{"compound": "NH2/H-terminated AlN(10-10) (one NH2 on each top-layer Al, one H on each top-layer N)", "system": "surface N atom (bonded to 2 H and Al, and to Ga of the adsorbate; donating 2 H bonds to N; 0.1 Å above the adsorbate-free surface's top heavy atom) beside intact adsorbed GaMe3, coverage 1.08 per nm²", "method": "r2SCAN on r2SCAN+rVV10 geometries", "ground-state Bader charge of N [e]": -1.58, "final-state partial charge on N from Bader analysis, including the charge of the core hole [e]": -1.42}
{"compound": "hexagonal gallium nitride", "system": "calcium-germanium pair (Ca_Ga–Ge_Ga), charge 0", "method": "r2SCAN meta-GGA", "Bader atomic charge at a single N site (distance to defect centre: 3.7 Å) [e]": -1.67, "Bader atomic charge at a single Ga site (distance to defect centre: 4.0 Å) [e]": 1.61, "q_Bader(Ga) averaged over 2 atoms 4.2 Å from the defect center [e]": 1.62, "q_Bader(Ga) averaged over 2 atoms 4.6 Å from the defect center [e]": 1.62}
{"compound": "β-Si3N4(0001) with 6.0 NH2 and 6.0 NH per nm²", "system": "surface N atom (bonded to H and Si, and to N of the adsorbate; level with the adsorbate-free surface's top heavy atom) beside reacted atomic N (turned into NH (with H from the slab, on N)), coverage 0.67 per nm²", "method": "r2SCAN on r2SCAN+rVV10 geometries", "remark": "other products may be lower", "ground-state Bader charge of N [e]": -1.09, "final-state partial charge on N from Bader analysis, including the charge of the core hole [e]": -1.07, "N local magnetic moment (spin part, ground state) [Bohr magnetons]": 0.21, "local spin moment of N in the presence of the core hole [Bohr magnetons]": 0.10}
{"compound": "baddeleyite-type hafnium oxide", "system": "titanium-nitrogen pair (Ti_Hf–N_i), charge -1, on the O site with 3 Hf at 2.04 to 2.14 Å, atom: N with 1 O at 1.46 Å, 1 Ti at 1.98 Å and 2 Hf at 2.17 to 2.22 Å, part of the defect", "method": "r2SCAN meta-GGA", "ground-state Bader charge of N [e]": -0.85}
{"compound": "zinc blende indium phosphide", "space_group": "F-43m", "system": "nitrogen-oxygen pair (N_P–O_P), charge +1, atom: N with 4 In at 2.19 to 2.28 Å, part of the defect", "method": "r2SCAN meta-GGA", "ground-state Bader charge of N [e]": -1.25}